Computed values

[r2SCAN+rVV10] Zn4SSe2Te in P3m1, (11-20) surface, 4.1 Å film: E_vac − E_CBM = 3.03 eV